DFT results

With DFT (PBEsol), we obtain for HfGeO₄ (I4₁/a) a depth of the self-trapped electron's level by the polaron equations of 1.68 eV, a largest move of an atom round the self-trapped electron of 0.120 Å, a root-mean-square radius of the self-trapped electron of 2.8 Å, an electron self-trapping energy by the polaron equations of 0.41 eV, a depth of the self-trapped hole's level by the polaron equations of 1.41 eV and a largest move of an atom round the self-trapped hole of 0.13 Å.